DFT results

Nb4O5 [P42/nmc, No. 137], +1.2% (100) biaxial strain / r2SCAN / D(E) averaged from about 0.4 eV below to about 0.4 eV above EF 0.319 states/eV per atom / total energy per atom referenced to zero strain 4.009 meV atom⁻¹ / mean in-plane normal stress in the tension-positive convention 4.663 GPa
PdTa2O6 [P42/mnm] / WC / D(E) averaged from about 0.4 eV below to about 0.4 eV above EF 0.475 states/eV per atom
La3Pt3Bi4 [I-43d], +2% biaxial strain in the (001) plane, other dimensions held / r2SCAN / D(E) averaged from about 0.4 eV below to about 0.4 eV above EF 0.787 states/eV per atom / total energy per atom referenced to zero strain 11.07 meV atom⁻¹ / mean in-plane normal stress in the tension-positive convention 3.157 GPa
ordered SnW0.5Mo0.5Te4 [P3m1, No. 156] / rev-vdW-DF2 / D(E) averaged from about 0.4 eV below to about 0.4 eV above EF 0.419 states/eV per atom